DFT results

Task: estimate the r2SCAN+rVV10 result for Rb2TlTeSe in P2_1/m, #11.
Answer: DOS-weighted average of E − EF over occupied Te 5s states -10.89 eV, 5p-projected electron count per Te site in the occupied bands 4.6, DOS-weighted average of E − EF over occupied Te 5p states -2.13 eV, 4p-projected electron count per Se site in the occupied bands 5.0 and DOS-weighted average of E − EF over occupied Se 4p states -1.67 eV

Task: estimate the r2SCAN+rVV10 result for Y6Bi3SbTe2 in C2/m, #12.
Answer: DOS-weighted average of E − EF over occupied Te 5p states -4.44 eV

Task: estimate the r2SCAN+rVV10 result for La5Bi4S in Immm, #71.
Answer: DOS-weighted average of E − EF over occupied Bi 6p states -2.15 eV, 3p-projected electron count per S site in the occupied bands 4.7 and DOS-weighted average of E − EF over occupied S 3p states -4.23 eV

Q: What does r2SCAN+rVV10 give for Cu2InTe3 in Cc, #9?
A: The DOS-weighted average of E − EF over occupied Te 5s states is -11.38 eV, the 5p-projected electron count per Te site in the occupied bands is 4.5 and the DOS-weighted average of E − EF over occupied Te 5p states is -2.92 eV.

Task: estimate the r2SCAN+rVV10 result for Sr3In2Bi3 in Cmcm, #63.
Answer: DOS-weighted average of E − EF over occupied Bi 6p states -2.39 eV

Q: What does r²SCAN give for Y8PtSe4S3 in R-3m?
A: The DOS-weighted average of E − EF over occupied S 3p states is -5.43 eV.

Q: What does r²SCAN give for PdSnSe2 in Pmn2_1, #31?
A: The DOS-weighted average of E − EF over occupied Se 4p states is -3.40 eV.

Q: What does r²SCAN give for K2Pd3PaS6 in Fmmm, #69?
A: The DOS-weighted average of E − EF over occupied Pa 5f states is -2.20 eV, the 3p-projected electron count per S site in the occupied bands is 4.6 and the DOS-weighted average of E − EF over occupied S 3p states is -3.77 eV.

Q: What does r2SCAN+rVV10 give for Y6Bi5Te in C2/m, #12?
A: The DOS-weighted average of E − EF over occupied Te 5s states is -12.57 eV, the 5p-projected electron count per Te site in the occupied bands is 4.6 and the DOS-weighted average of E − EF over occupied Te 5p states is -4.24 eV.

Q: What does r2SCAN+rVV10 give for AuCu3-type LaBi3?
A: The DOS-weighted average of E − EF over occupied Bi 6p states is -2.73 eV.

Q: What does r2SCAN+rVV10 give for LaMn4Se8 in R-3m, #166?
A: The DOS-weighted average of E − EF over occupied Se 4p states is -3.05 eV.

Q: What does r²SCAN give for Cu2GeS3 in P31m, #157?
A: The DOS-weighted average of E − EF over occupied S 3p states is -4.87 eV.

Q: What does r²SCAN give for Ag2ScTi2S6 in P-31m, #162?
A: The DOS-weighted average of E − EF over occupied S 3p states is -3.94 eV.

Q: What does r2SCAN+rVV10 give for Ba2AgHfSe5 in Cmc2_1, #36?
A: The DOS-weighted average of E − EF over occupied Se 4p states is -2.15 eV.

Q: What does r2SCAN+rVV10 give for KLa4Te5 in Immm, #71?
A: The DOS-weighted average of E − EF over occupied Te 5s states is -11.93 eV, the 5p-projected electron count per Te site in the occupied bands is 4.5 and the DOS-weighted average of E − EF over occupied Te 5p states is -3.62 eV.

Q: What does r²SCAN give for ScNiBC in P4/nmm, #129?
A: The DOS-weighted average of E − EF over occupied C 2p states is -2.99 eV.

Q: What does r2SCAN+rVV10 give for Y4GeSbSe2 in P2/m?
A: The DOS-weighted average of E − EF over occupied Sb 5s states is -9.89 eV, the 5p-projected electron count per Sb site in the occupied bands is 3.9, the DOS-weighted average of E − EF over occupied Sb 5p states is -2.87 eV, the 4p-projected electron count per Se site in the occupied bands is 4.7 and the DOS-weighted average of E − EF over occupied Se 4p states is -4.71 eV.

Q: What does r2SCAN+rVV10 give for NpTe2 in P4/nmm?
A: The DOS-weighted average of E − EF over occupied Te 5p states is -3.31 eV.

Task: estimate the r2SCAN+rVV10 result for La6Bi3SbSe2 in C2/m, #12.
Answer: DOS-weighted average of E − EF over occupied Se 4p states -4.24 eV

Q: What does r2SCAN+rVV10 give for LaRh4Bi12 in Im-3, #204?
A: The DOS-weighted average of E − EF over occupied Bi 6s states is -11.25 eV, the 6p-projected electron count per Bi site in the occupied bands is 3.1 and the DOS-weighted average of E − EF over occupied Bi 6p states is -3.16 eV.

Task: estimate the r²SCAN result for Y3ScSi2C in Immm, #71.
Answer: DOS-weighted average of E − EF over occupied C 2p states -2.52 eV

Q: What does r2SCAN+rVV10 give for La3P2Se in P-3m1?
A: The DOS-weighted average of E − EF over occupied Se 4p states is -4.07 eV.

Task: estimate the r2SCAN+rVV10 result for EuPb2Bi in P4/mmm, #123.
Answer: DOS-weighted average of E − EF over occupied Pb 6p states -2.55 eV, 6s-projected electron count per Bi site in the occupied bands 1.7, DOS-weighted average of E − EF over occupied Bi 6s states -10.94 eV, 6p-projected electron count per Bi site in the occupied bands 3.2 and DOS-weighted average of E − EF over occupied Bi 6p states -2.56 eV

Q: What does r²SCAN give for Ag4SbSe5 in I4/m, #87?
A: The DOS-weighted average of E − EF over occupied Se 4p states is -3.04 eV.